Simulation summary

ωB97M-V/SMD//B3LYP-D4 run on Si-Ge bond oxidation by H₂O₂ + HF in water (SiGe, cluster model SiH(OH)₂-GeH₃), +3 explicit H2O, [preassociated etchant] = 1 M, stepwise oxidation (remark: this method missed its lab check) finished: reactant-complex free energy at 25 °C, referenced to the free reactants = 13.2 kJ mol⁻¹, ΔG‡(TS1) vs. separated reactants (Si–O formation + H transfer, 25 °C) = 63.6 kJ mol⁻¹, free-energy difference at 25 °C (first intermediate, an adduct, minus separated reactants) = 62.1 kJ mol⁻¹, ΔG of TS2 vs. separated reactants (H transfer, 25 °C) = 66.1 kJ mol⁻¹, ΔG of the second intermediate vs. separated reactants (adduct, 25 °C) = 45.1 kJ mol⁻¹, ΔG_TS3 (relative to separated reactants, Ge-O formation, Si-Ge cleavage, O-O cleavage, H transfer, T = 25 °C) = 85.3 kJ mol⁻¹
ωB97M-V/SMD//B3LYP-D4 run on H₂O₂-induced Nb–N bond breaking without O–O dissociation at an oxidized niobium nitride surface in water (cluster model: NbO(OH)₂-NHNbO(OH)₂), extra explicit waters: 3, etchant: 1 M, path: new group binds to the metal first (remark: this method missed its lab check; includes the metal's uptake of water; the metal may hold too few waters; forms with a further bridge, which can be much lower, were left out) finished: reactant-complex free energy at 25 °C, referenced to the free reactants = -59.8 kJ mol⁻¹, G(first intermediate) − G(separated reactants) at 25 °C (intermediate with the bond intact and a new non-water group on the metal) = -73.9 kJ mol⁻¹, ΔG of TS2 vs. separated reactants (H transfer, 25 °C) = -68.1 kJ mol⁻¹, ΔG of the second intermediate vs. separated reactants (bond intact, new ligand other than H2O on the metal, 25 °C) = -74.2 kJ mol⁻¹, G_rel of the 3rd TS (Nb–N bond scission with H transfer, T = 25 °C, zero at isolated reactants) = -66.6 kJ mol⁻¹
ωB97M-V/SMD//B3LYP-D4 run on the aqueous cleavage of the Si-Ge bond of Si(OH)-Ge at a corner of a ten-atom cage cut from silicon and capped with H, as on a (111) face, with Si elsewhere (a cluster model of SiGe) by HF2⁻, 3 further explicit waters, etchant at 1 mol/L, associative path (remark: this method missed its lab check) finished: reactant-complex free energy at 25 °C, referenced to the free reactants = 17.5 kJ mol⁻¹, Gibbs free energy of the first transition state (Si-F bond formation) relative to the separated reactants at 25 °C = 43.9 kJ mol⁻¹, free-energy difference at 25 °C (first intermediate, an adduct, minus separated reactants) = 32.5 kJ mol⁻¹, ΔG of the second intermediate vs. separated reactants (bond broken, new group bound to the center, 25 °C) = 33.4 kJ mol⁻¹, Gibbs free energy of TS3 (H transfer) relative to the separated reactants at 25 °C = 48.5 kJ mol⁻¹, Gibbs energy ΔG of the post-reactive complex relative to the reactants at infinite separation (25 °C) = -39.2 kJ mol⁻¹
DLPNO-CCSD(T)/CBS//B3LYP-D4 plus ωB97M-V/SMD solvation run on neutral Si–O bond hydrolysis in Si(OSiH₃)(OH)₂–OSiH₃ (SiO₂ cluster model) in water, in neat water with 2 additional explicit waters, associative route (remark: this method missed its lab check) finished: reactant-complex free energy at 25 °C, referenced to the free reactants = 18.9 kJ mol⁻¹, Gibbs free energy of the first transition state (Si-O bond formation) relative to the separated reactants at 25 °C = 66.2 kJ mol⁻¹, free-energy difference at 25 °C (first intermediate, an adduct, minus separated reactants) = 63.3 kJ mol⁻¹, ΔG of the second intermediate vs. separated reactants (adduct, 25 °C) = 102.0 kJ mol⁻¹, Gibbs energy ΔG of the post-reactive complex relative to the reactants at infinite separation (25 °C) = 34.6 kJ mol⁻¹
ωB97M-V/SMD//B3LYP-D4 run on cluster-model (Si10, H-capped, (111)-like) corner SiH-Si bond under oxidation by H₂O₂ with NH₃ in aqueous solution, +3 explicit H2O, [preassociated etchant] = 1 M, stepwise oxidation (remark: this method missed its lab check) finished: reactant-complex free energy at 25 °C, referenced to the free reactants = 28.5 kJ mol⁻¹, Gibbs free energy of the first transition state (Si-O bond formation) relative to the separated reactants at 25 °C = 62.8 kJ mol⁻¹, Gibbs free energy of the intermediate (bond intact) relative to the separated reactants at 25 °C = 45.9 kJ mol⁻¹, Gibbs energy at 25 °C of the 2nd TS (forming bond Si–O, breaking bonds Si–Si and O–O) minus that of the separated reactants = 74.8 kJ mol⁻¹, Gibbs energy ΔG of the post-reactive complex relative to the reactants at infinite separation (25 °C) = -428.2 kJ mol⁻¹
ωB97M-V/C-PCM//B3LYP-D4 run on oxidative attack of H₂O₂ on the Si–Ge bond of the Si(GeH₃)(OH)₂–GeH₃ cluster model of SiGe in water, 1 mol/L etchant, direct one-step oxidation, no extra explicit H2O (remark: this method missed its lab check) finished: reactant-complex free energy at 25 °C, referenced to the free reactants = 24.5 kJ mol⁻¹, ΔG‡ relative to separated reactants for Si-O bond formation, Ge-O bond formation, Si-Ge bond breaking, O-O bond breaking and H transfer, 25 °C = 134.3 kJ mol⁻¹, Gibbs energy ΔG of the post-reactive complex relative to the reactants at infinite separation (25 °C) = -454.6 kJ mol⁻¹
PBE0-D3(BJ)/SMD//B3LYP-D4 run on reaction in water in which H₂O₂ oxidizes the Si–H bond of Si(SiH₃)₃–H (a molecular model of silicon), 1 mol/L etchant, direct one-step oxidation, no extra explicit H2O (remark: this method missed its lab check) finished: reactant-complex free energy at 25 °C, referenced to the free reactants = 23.6 kJ mol⁻¹, Gibbs energy ΔG of the post-reactive complex relative to the reactants at infinite separation (25 °C) = -383.0 kJ mol⁻¹
ωB97M-V/C-PCM//B3LYP-D4 run on the aqueous cleavage of the Si-O bond of Si(OSiH3)2F-OSiH3 (a cluster model of SiO2) by water (helped by acetic acid), 3 further explicit waters, etchant at 1 mol/L, associative path (remark: this method missed its lab check) finished: reactant-complex free energy at 25 °C, referenced to the free reactants = 40.4 kJ mol⁻¹, Gibbs free energy of the first transition state (Si-O bond formation) relative to the separated reactants at 25 °C = 57.7 kJ mol⁻¹, ΔGIM relative to the sum of the isolated reactants (adduct intermediate, T = 25 °C) = 49.8 kJ mol⁻¹, free energy at 25 °C of the transition state TS2 for Si–O cleavage with 2-fold H transfer relative to the reactants at infinite separation = 75.9 kJ mol⁻¹, Gibbs energy ΔG of the post-reactive complex relative to the reactants at infinite separation (25 °C) = 42.3 kJ mol⁻¹
r2SCAN-D4/SMD//B3LYP-D4 run on aqueous-phase scission of the tin–oxygen bond in SnF₃-OSn(OH)₃ (a molecular model for SnO₂) by H₂O₂ (whose oxygen–oxygen bond stays intact), extra explicit waters: 3, etchant: 1 M, path: new group binds to the metal first (remark: this method missed its lab check; includes the metal's uptake of water; the metal may hold too few waters; forms with a further bridge, which can be much lower, were left out) finished: reactant-complex free energy at 25 °C, referenced to the free reactants = -151.4 kJ mol⁻¹, Gibbs free energy of the first transition state (Sn-O bond formation) relative to the separated reactants at 25 °C = -115.3 kJ mol⁻¹, G(first intermediate) − G(separated reactants) at 25 °C (intermediate with the bond intact and a new non-water group on the metal) = -140.3 kJ mol⁻¹, relative Gibbs energy of TS2 (2 H transfers, 25 °C, separated reactants = 0) = -117.7 kJ mol⁻¹, ΔG of the second intermediate vs. separated reactants (bond intact, new ligand other than H2O on the metal, 25 °C) = -165.5 kJ mol⁻¹, G_rel of the 3rd TS (Sn-O bond-breaking step, T = 25 °C, zero at isolated reactants) = -110.5 kJ mol⁻¹
r2SCAN-D4/SMD//B3LYP-D4 run on cleavage by F⁻ ion in water of the Si-O bond linking Si(CH₂Cl)(CH₃)₂ and OSiH₃ in a cluster model of a silylated oxide or low-k film, plus 3 explicit H2O, etchant conc. 1 M, proceeding associatively (remark: this method missed its lab check) finished: reactant-complex free energy at 25 °C, referenced to the free reactants = 32.6 kJ mol⁻¹, Gibbs free energy of the first transition state (Si-F bond formation) relative to the separated reactants at 25 °C = 80.4 kJ mol⁻¹, ΔGIM relative to the sum of the isolated reactants (adduct intermediate, T = 25 °C) = 67.1 kJ mol⁻¹, Gibbs energy at 25 °C of the second transition state, where the silicon–oxygen bond breaks, referenced to infinitely separated reactants = 78.3 kJ mol⁻¹, Gibbs energy ΔG of the post-reactive complex relative to the reactants at infinite separation (25 °C) = 58.0 kJ mol⁻¹
LC-ωPBE-D3(BJ)/SMD//B3LYP-D4 run on wet-etch reaction in which aqueous NH₂O⁻ breaks the Ge-Ge bond of germanium modeled as a GeH₂(OH)-GeH₃ cluster, plus 3 explicit H2O, etchant conc. 1 M, proceeding associatively (remark: this method missed its lab check) finished: reactant-complex free energy at 25 °C, referenced to the free reactants = 7.3 kJ mol⁻¹, free-energy difference at 25 °C (first intermediate, an adduct, minus separated reactants) = 12.2 kJ mol⁻¹, G(TS2) − G(separated reactants) for the Ge–Ge bond-breaking step at 25 °C = 80.2 kJ mol⁻¹, ΔG of the second intermediate vs. separated reactants (bond broken, new group bound to the center, 25 °C) = 63.2 kJ mol⁻¹, Gibbs free energy of TS3 (H transfer) relative to the separated reactants at 25 °C = 86.7 kJ mol⁻¹, Gibbs energy ΔG of the post-reactive complex relative to the reactants at infinite separation (25 °C) = 9.3 kJ mol⁻¹
r2SCAN-D4/SMD//B3LYP-D4 run on aqueous cleavage of the In-O bond of In(OH)2(H2O)-OZn(OH)(H2O)2 (a cluster model of an oxide of In, Ga, Zn or Sn, such as IGZO or ITO) by acid hydrolysis with H3O⁺, 3 additional explicit water molecules, 1 M etchant, hydrolysis (remark: this method missed its lab check; includes the metal's uptake of water; the metal may hold too few waters; forms with a further bridge, which can be much lower, were left out) finished: reactant-complex free energy at 25 °C, referenced to the free reactants = -60.1 kJ mol⁻¹, free-energy level of the transition state relative to the separated reactants, In-O bond scission with H transfer, 25 °C = -29.3 kJ mol⁻¹, Gibbs energy ΔG of the post-reactive complex relative to the reactants at infinite separation (25 °C) = -49.2 kJ mol⁻¹
PBE0-D3(BJ)/SMD//B3LYP-D4 run on the aqueous cleavage of the Si-Ge bond of SiH2-Ge on an edge of a ten-atom cage cut from silicon and capped with H, as on a (100) face, with Si elsewhere (a cluster model of SiGe) by HF, 3 further explicit waters, etchant at 1 mol/L, associative path (remark: this method missed its lab check) finished: reactant-complex free energy at 25 °C, referenced to the free reactants = 25.2 kJ mol⁻¹, ΔG‡(TS1) vs. separated reactants (Si–F formation + H transfer, 25 °C) = 76.9 kJ mol⁻¹, free-energy difference at 25 °C (first intermediate, an adduct, minus separated reactants) = 71.7 kJ mol⁻¹, ΔG of the second intermediate vs. separated reactants (bond broken, new group bound to the center, 25 °C) = 80.3 kJ mol⁻¹, Gibbs free energy of TS3 (2 H transfers) relative to the separated reactants at 25 °C = 80.7 kJ mol⁻¹, Gibbs energy ΔG of the post-reactive complex relative to the reactants at infinite separation (25 °C) = 4.9 kJ mol⁻¹
ωB97M-V/SMD//B3LYP-D4 run on reaction of aqueous HF plus H₃O⁺ that breaks the Mo–N bond in a MoO₂(OH)-NHMoO₂OH cluster representing the oxidized surface of molybdenum nitride, 3 extra explicit H2O, [preassociated etchant] = 1 M, via initial coordination of the entering group to the metal (remark: this method missed its lab check; includes the metal's uptake of water; the metal may hold too few waters; forms with a further bridge, which can be much lower, were left out) finished: reactant-complex free energy at 25 °C, referenced to the free reactants = -22.0 kJ mol⁻¹, ΔG‡(TS1) vs. separated reactants (Mo–F formation + H transfer, 25 °C) = 6.2 kJ mol⁻¹, free energy at 25 °C of the intermediate with the bond unbroken and a new non-aqua ligand on the metal centre, relative to the isolated reactants = -56.3 kJ mol⁻¹, Gibbs energy at 25 °C of the second transition state, where the molybdenum–nitrogen bond breaks, referenced to infinitely separated reactants = -20.7 kJ mol⁻¹, Gibbs energy ΔG of the post-reactive complex relative to the reactants at infinite separation (25 °C) = -111.0 kJ mol⁻¹
ωB97M-V/C-PCM//B3LYP-D4 run on aqueous-phase Zr–O bond breaking by the HF₂⁻ anion in zirconium silicate modeled by the ZrF₃-OSi(OH)₃ cluster, extra explicit waters: 3, etchant: 1 M, path: new group binds to the metal first (remark: this method missed its lab check; includes the metal's uptake of water; the metal may hold too few waters; forms with a further bridge, which can be much lower, were left out) finished: reactant-complex free energy at 25 °C, referenced to the free reactants = -128.5 kJ mol⁻¹, ΔG‡(TS1) vs. separated reactants (Zr–F formation + H transfer, 25 °C) = -97.5 kJ mol⁻¹, G(first intermediate) − G(separated reactants) at 25 °C (intermediate with the bond intact and a new non-water group on the metal) = -147.6 kJ mol⁻¹, free energy of the second transition state (Zr–F bond formation and hydrogen transfer) with respect to the isolated reactants at 25 °C = -109.3 kJ mol⁻¹, ΔG of the second intermediate vs. separated reactants (bond intact, new ligand other than H2O on the metal, 25 °C) = -151.9 kJ mol⁻¹, G_rel of intermediate 3 (bond intact, new non-H2O ligand on metal, zero at separated reactants, 25 °C) = -162.5 kJ mol⁻¹
PBE0-D3(BJ)/SMD//B3LYP-D4 run on wet-etch step in which aqueous F⁻ breaks the Si-O bond of the SiO₂ cluster model Si(OH)₂F-OSiH₃, plus 2 explicit H2O, etchant conc. 1 M, proceeding associatively (remark: this method missed its lab check) finished: reactant-complex free energy at 25 °C, referenced to the free reactants = -7.4 kJ mol⁻¹, Gibbs free energy of the first transition state (Si-F bond formation) relative to the separated reactants at 25 °C = 9.7 kJ mol⁻¹, ΔGIM relative to the sum of the isolated reactants (adduct intermediate, T = 25 °C) = -8.6 kJ mol⁻¹, Gibbs energy at 25 °C of the second transition state, where the silicon–oxygen bond breaks, referenced to infinitely separated reactants = 40.2 kJ mol⁻¹, Gibbs energy ΔG of the post-reactive complex relative to the reactants at infinite separation (25 °C) = 0.9 kJ mol⁻¹
r2SCAN-D4/SMD//B3LYP-D4 run on Si–Ge bond scission in Si(GeH₃)₃-GeH₃, a molecular model of SiGe, via acidic hydrolysis with H₃O⁺ in water, direct mechanism with no adduct intermediate, 3 additional explicit waters, etchant concentration 1 mol/L (remark: this method missed its lab check; probably too high, as the hydronium must stay beside the bond) finished: reactant-complex free energy at 25 °C, referenced to the free reactants = 31.6 kJ mol⁻¹, transition-state free energy at 25 °C for silicon–oxygen bond formation, silicon–germanium bond cleavage and 2 hydrogen transfers, referenced to infinitely separated reactants = 189.8 kJ mol⁻¹, Gibbs energy ΔG of the post-reactive complex relative to the reactants at infinite separation (25 °C) = 14.4 kJ mol⁻¹
r2SCAN-D4/SMD//B3LYP-D4 run on Si-N bond-breaking reaction in wet etching of silicon nitride (modeled as a Si(NH₂)₂(OH)-N(SiH₃)₂ cluster) by aqueous OH⁻ with N(CH₃)₄⁺, associative reaction path, 1 M etchant as a preformed complex, 3 added explicit waters (remark: this method missed its lab check) finished: reactant-complex free energy at 25 °C, referenced to the free reactants = -12.1 kJ mol⁻¹, ΔG‡(TS1) vs. separated reactants (Si–O formation + H transfer, 25 °C) = 49.6 kJ mol⁻¹, ΔGIM relative to the sum of the isolated reactants (adduct intermediate, T = 25 °C) = 18.3 kJ mol⁻¹, Gibbs free energy of TS2 (Si–N bond cleavage with H transfer) relative to the separated reactants at 25 °C = 48.1 kJ mol⁻¹, Gibbs energy ΔG of the post-reactive complex relative to the reactants at infinite separation (25 °C) = -32.9 kJ mol⁻¹
ωB97M-V/C-PCM//B3LYP-D4 run on Sc–O bond scission in Sc(OH)F(H₂O)-OSc(OH)₂(H₂O), a molecular model of Sc₂O₃, via acidic hydrolysis with H₃O⁺ in water, 3 additional explicit water molecules, 1 M etchant, hydrolysis (remark: this method missed its lab check; includes the metal's uptake of water; the metal may hold too few waters; forms with a further bridge, which can be much lower, were left out) finished: reactant-complex free energy at 25 °C, referenced to the free reactants = -162.8 kJ mol⁻¹, G(TS) − ΣG(isolated reactants) for Sc–O bond cleavage at 25 °C = -115.5 kJ mol⁻¹, Gibbs energy ΔG of the post-reactive complex relative to the reactants at infinite separation (25 °C) = -128.3 kJ mol⁻¹
DLPNO-CCSD(T)/CBS//B3LYP-D4 plus ωB97M-V/SMD solvation run on the aqueous cleavage of the Si-N bond of Si(NH2)2(OH)-NH2 (a cluster model of silicon nitride) by F⁻ with NH4⁺, 3 further explicit waters, etchant at 1 mol/L, its parts already together, associative path (remark: this method missed its lab check) finished: reactant-complex free energy at 25 °C, referenced to the free reactants = 13.9 kJ mol⁻¹, Gibbs free energy of the first transition state (Si-F bond formation) relative to the separated reactants at 25 °C = 33.8 kJ mol⁻¹, ΔGIM relative to the sum of the isolated reactants (adduct intermediate, T = 25 °C) = -22.5 kJ mol⁻¹, Gibbs energy at 25 °C of the second transition state, where the silicon–nitrogen bond breaks, referenced to infinitely separated reactants = -0.6 kJ mol⁻¹, Gibbs energy ΔG of the post-reactive complex relative to the reactants at infinite separation (25 °C) = -61.1 kJ mol⁻¹
PBE0-D3(BJ)/SMD//B3LYP-D4 run on aqueous Si-Br hydrolysis on post-halogen-etch Si (Si(SiH₃)₃-Br cluster) with H₃O⁺ as the acid, plus 2 explicit H2O, etchant conc. 1 M, proceeding associatively (remark: this method missed its lab check; probably too high, as the hydronium must stay beside the bond) finished: reactant-complex free energy at 25 °C, referenced to the free reactants = 34.4 kJ mol⁻¹, ΔGIM relative to the sum of the isolated reactants (adduct intermediate, T = 25 °C) = 60.0 kJ mol⁻¹, Gibbs energy ΔG of the post-reactive complex relative to the reactants at infinite separation (25 °C) = 68.4 kJ mol⁻¹
ωB97M-V/C-PCM//B3LYP-D4 run on GeH₂(GeH₃)-GeH₃ + Br₂ reaction in water (Ge–Ge bond oxidation, Ge cluster model), +3 explicit H2O, 1 M etchant, 1-step oxidation (remark: this method missed its lab check) finished: reactant-complex free energy at 25 °C, referenced to the free reactants = 78.3 kJ mol⁻¹, GTS − G_reactants (separated reactants) for making 2 Ge-Br bonds and breaking Ge-Ge and Br-Br, at 25 °C = 130.5 kJ mol⁻¹, Gibbs energy ΔG of the post-reactive complex relative to the reactants at infinite separation (25 °C) = -183.3 kJ mol⁻¹
DLPNO-CCSD(T)/CBS//B3LYP-D4 plus ωB97M-V/SMD solvation run on the aqueous cleavage of the Si-N bond of Si(NH2)3-NH2 (a cluster model of silicon nitride) by F⁻, 2 further explicit waters, etchant at 1 mol/L, associative path (remark: this method missed its lab check) finished: reactant-complex free energy at 25 °C, referenced to the free reactants = 31.4 kJ mol⁻¹, Gibbs free energy of the first transition state (Si-F bond formation) relative to the separated reactants at 25 °C = 68.8 kJ mol⁻¹, free-energy difference at 25 °C (first intermediate, an adduct, minus separated reactants) = 43.8 kJ mol⁻¹, ΔG of TS2 vs. separated reactants (H transfer, 25 °C) = 46.8 kJ mol⁻¹, ΔG of the second intermediate vs. separated reactants (adduct, 25 °C) = 36.8 kJ mol⁻¹, G_rel of the 3rd TS (Si-N bond-breaking step, T = 25 °C, zero at isolated reactants) = 61.7 kJ mol⁻¹
ωB97M-V/C-PCM//B3LYP-D4 run on the aqueous cleavage of the Si-Si bond of SiH(OH)-SiH2 in the ring SiH(OH)(SiH2)5 (a cluster model of amorphous silicon) by HF, 3 further explicit waters, etchant at 1 mol/L, associative path (remark: this method missed its lab check) finished: reactant-complex free energy at 25 °C, referenced to the free reactants = 23.5 kJ mol⁻¹, first transition-state Gibbs energy referenced to infinitely separated reactants (silicon–fluorine bond formation and 2 hydrogen transfers, 25 °C) = 63.1 kJ mol⁻¹, free-energy difference at 25 °C (first intermediate, an adduct, minus separated reactants) = 65.4 kJ mol⁻¹, G(TS2) − G(separated reactants) for the Si–Si bond-breaking step at 25 °C = 88.0 kJ mol⁻¹, ΔG of the second intermediate vs. separated reactants (bond broken, new group bound to the center, 25 °C) = 72.4 kJ mol⁻¹, Gibbs free energy of TS3 (2 H transfers) relative to the separated reactants at 25 °C = 75.8 kJ mol⁻¹